Within PBEsol on r²SCAN+rVV10 geometries, a free-standing (001) film of 6 cation layers cut from tetragonal (P42/nmc) Hf0.5Zr0.5O2 (indexed on a 3.6 × 3.6 × 5.2 Å cell, Hf and Zr in alternate planes, with 1 × (O replaced by NH) on each face per 26 Å² cell) (remark: not checked against measurements) is found to have a surface energy γ (mean of both faces, relative to the crystal and free NH3 and H2O at 0 K) of 2.01 J/m2, an energy with respect to the bulk monoclinic (P21/c) phase and isolated NH3 and H2O molecules at 0 K of 641.6 meV per cation, an energy of the parent bulk crystal relative to the bulk monoclinic (P21/c) phase of 106.7 meV per cation and a surface functionalization energy per O replaced by NH (from the bare film, reactant NH3, byproduct H2O, negative if downhill) of 0.978 eV.

Within LDA on r²SCAN+rVV10 geometries, a free-standing (001) film of 2 cation layers cut from polar orthorhombic (Pca21) HfO2 (polar axis c, with 1 × (OH⁻ added on the positive face and H⁺ added on the negative face) per 26 Å² cell) (remark: not checked against measurements) is found to have a surface energy γ (mean of both faces, relative to the crystal and free H2O at 0 K) of 1.25 J/m2, a total energy referenced to the bulk monoclinic (P21/c) crystal and isolated H2O molecules at T = 0 K of 1074.1 meV per cation and an energy of the parent bulk crystal relative to the bulk monoclinic (P21/c) phase of 48.6 meV per cation.

a free-standing (010) film of 6 cation layers cut from monoclinic (P21/c) ZrO2 (with 4 H2O taken up on each face per 27 Å² cell) was studied in PBEsol on r²SCAN+rVV10 geometries (remark: the same calculation in r2SCAN+rVV10 missed its lab check), where its surface energy γ (mean of both faces, relative to the crystal and free H2O at 0 K) equals -1.10 J/m2 and its adsorption energy per H2O relative to the bare film (negative if favorable) equals -1.015 eV.